Calculated properties

Compound; Case; Theory; Remark; Result
formation of the Br⁺ fragment ion from gaseous FeOBr⁺ by neutral loss of FeO; -; ωB97M-V//ωB97X-D3(BJ); "not checked against measurements; the double hybrid and the other functionals disagree"; D(0 K) 4.72 eV
second intermediate in the aqueous cleavage of the Zn-O bond of Zn(OH)(H2O)2-OIn(OH)2(H2O) (a cluster model of an oxide of In, Ga, Zn or Sn, such as IGZO or ITO) by HF2⁻; "3 further explicit waters, etchant at 1 mol/L, a path on which the metal first binds the new group; at this point: with the bond whole and a new group other than water on the metal"; ωB97M-V/SMD//B3LYP-D4; -; "Wiberg bond index of the Zn–O bond to the leaving group 0.17; IAO atomic charge at the Zn centre 1.59 e; charge of the departing O atom in the intrinsic atomic orbital basis -1.02 e"